We ran rev-vdW-DF2 on Ni(CH3N(CH3)CH2CHN(CH3)CH3)Cl2 adsorbed on Ni-terminated δ-Ni2Si(100) (axes b < a < c) (remark: some starts fell apart, so it may be short-lived) and found that its closest Ni(ads)–Si(surf) contact is 2.24 Å, its shortest bond from adsorbate Ni to surface Ni is 2.65 Å, its closest C(ads)–Ni(surf) contact is 2.00 Å, its closest N(ads)–Ni(surf) contact is 2.03 Å, its closest Cl(ads)–Ni(surf) contact is 2.28 Å and its adsorbate Ni–N bond length is 2.18 Å. We ran rev-vdW-DF2 on Ni(PF₃)₂ adsorbed on NiSi(111) exposing both Ni and Si atoms and found that its closest Ni(ads)–Si(surf) contact is 2.32 Å, its shortest bond from adsorbate Ni to surface Ni is 2.77 Å, its d_max(Ni-P) within the adsorbate is 2.12 Å and its adsorbate F–P bond length is 1.58 Å. We ran rev-vdW-DF2 on Ni(acac) adsorbed on Si-terminated NiSi2(111) (acac: acetylacetonate) and found that its closest Ni(ads)–Si(surf) contact is 2.28 Å, its shortest bond from adsorbate Ni to surface Ni is 2.61 Å, its closest C(ads)–Si(surf) contact is 2.43 Å, its closest O(ads)–Si(surf) contact is 1.68 Å, its adsorbate Ni–C bond length is 2.08 Å and its largest C-C bond length inside the adsorbate is 1.52 Å.